Computed values

1. Si2H6 on a Si(100)-(2×1) slab whose dimer atoms each carry one Cl, coverage 0.85 per nm², reacted: split into SiH3Cl (with Cl from the surface, unbound) and SiH3 (on Si), 1 Si-Si bond opened: r2SCAN+rVV10 (remark: not checked against measurements; other products may be lower) reactive adsorption energy from the gas (negative if exothermic) -0.49 eV
2. HCOOH on a-SiO2 with 2.1 OSiMe3 and 2.1 OH per nm², coverage 0.69 per nm², reacted: C2H5O2 (with CH3 from the surface, on Si): r2SCAN+rVV10 (remark: not checked against measurements; one small patch, and a learned potential made the glass; the surface is metastable, as it has a lower form; other products may be lower) reactive adsorption energy from the gas (negative if exothermic) -1.32 eV